Calculated properties

According to HISS + transition-state theory with r2SCAN prefactors, interstitial H in amorphous In-Ga-Zn oxide (In:Ga:Zn = 2:1:3) (mean over samples) (remark: a learned potential made the glass; the activation energy is too high, to judge by measurements) has a log10 D (cm²/s) at 100 °C, q = +1 of -19.5.

At the r²SCAN level, interstitial Si near the interface of SiO2 on Si(001) (model 3) (1.0 Å into the amorphous SiO2 from interface 1, bonded to 3 O at charge +2, bonded to 1 H + 3 Si at charge 0, Fermi level at the VBM of Si, against Si) (remark: one site in one model; the defect moves or rebonds away from this site; not checked against measurements) shows a formation energy (q = +1) of 2.49 eV.

At the harmonic transition-state theory on RPBE//rev-vdW-DF2 level, the reaction MoH2Cp2* → MoHCp2* + H* on Mo(321) precovered with 1.8 (Cp) per nm² (1.67 nm² cell) (remark: any barrier to entering the layer is left out; may be too fast, as any rise to the separated fragments isn't counted) shows a base-10 logarithm of the reaction probability per incident gas molecule at 300 °C, if not blocked by the layer of -1.1.

According to r²SCAN, a Zn atom (with a share of the trapped electrons; neighbours O at 1.97, 2.05 and 2.22 Å; nearest metal Zn at 2.34 Å; 2.39 Å from the defect) at interstitial H (charge -1; as a hydroxyl; nearest metals Zn at 2.2 Å, Zn at 2.4 Å, Zn at 2.4 Å, Zn at 2.4 Å and Zn at 2.7 Å) in non-crystalline Ga-Zn oxide of metal composition Ga:Zn = 1:2 (remark: a learned potential made the glass; metals trap two of the electrons, and in HSE06 such forms are almost never as stable as charge +1; includes a lasting rearrangement of the glass) has an increase in s-electron count within the atomic sphere relative to the same atom without the defect of 0.10.